rhombohedral BiAlO3 in R3c, +4.5% shear strain between [1-100] and [11-20]; DFT-PBEsol; static permittivity: 53.9 [observed: unstrained BiAlO3 (rhombohedral, R3c): static permittivity = 94.2 (ceramic, 298 K)]
potassium aurate (KAuO2) in Cmcm, no. 63, biaxially strained by -1.5% in the (001) plane; DFT (r2SCAN); static permittivity: 5.8
NaLiAg2HfS4 in P-42m, no. 111; r2SCAN+D3(BJ); static permittivity: 6.2
La2Br4ICl in Amm2, no. 38; DFT-PBEsol; static permittivity: 8.7
SrZnC2O6 in R-3, no. 148; DFT (r2SCAN); static permittivity: 11.5
NaAlAsH in P63mc, no. 186, uniaxially strained by +2% along [11-20]; DFT-PBEsol; static permittivity: 11.3
ordered ZnS0.75Se0.25 in Pmm2, no. 25; DFT (r2SCAN); static permittivity: 8.8
CdMgS2 in Pmn21, +2.4% uniaxial strain along [001]; DFT-PBEsol; static permittivity: 8.0
In2AlGaSe6 (indium aluminum gallium selenide) in P1, no. 1, at p = 2 GPa; DFT-PBEsol (remark: doubtful); static permittivity: 12.5
MgGeF6 in Fm-3m, on the lattice of MgTiF6; DFT (r2SCAN); static permittivity: 5.0
RbLi2InBr5Cl in P1, no. 1; DFT-PBEsol; static permittivity: 7.2
Sr2ZnO2Br2 in C2/m, no. 12, biaxially strained by -0.5% in the (100) plane; DFT (r2SCAN); static permittivity: 10.6
ordered BeS0.5Te0.5 in I-42d, no. 122, under biaxial strain of +3.6% in the (001) plane, other dimensions fixed; DFT (r2SCAN); static permittivity: 8.5
zincblende zinc selenide in F-43m, no. 216, uniaxially strained by +1.5% along [001]; SOGGA (remark: doubtful); static permittivity: 10.2 [observed: unstrained ZnSe (F-43m): static permittivity = 9.2 (300 K)]
AgNa2BiBr6 in R3; DFT (r2SCAN); static permittivity: 11.2
YBiO2Se in I4mm; DFT-PBEsol; static permittivity: 40.6
davemaoite (calcium metasilicate) in Pm-3m, no. 221; r2SCAN+D3(BJ); static permittivity: 18.9 [observed: CaSiO3 (wollastonite, P-1): static permittivity = 6.17 (293 K)]
CaSb2HfO6 in R3; DFT-PBEsol; static permittivity: 10.7
La2Y2O4TeSe in Amm2, -1% biaxial strain in the (001) plane; DFT-PBEsol; static permittivity: 24.1
Sr4As2ClBr in P2/m, no. 10, biaxially strained by +1% in the (100) plane; DFT-PBEsol (remark: doubtful); static permittivity: 15.1
LuTeH in P-6m2, no. 187; DFT (r2SCAN); static permittivity: 16.6
ordered Mg0.5Zn0.5Se in R-3m, no. 166; DFT-PBEsol (remark: doubtful); static permittivity: 35.1
Sr2ScO3H in I4mm, no. 107, lattice fixed to that of Sr2AlO3H; DFT (r2SCAN); static permittivity: 12.5
CsHHfF6 in P1, no. 1; DFT-PBEsol; static permittivity: 8.2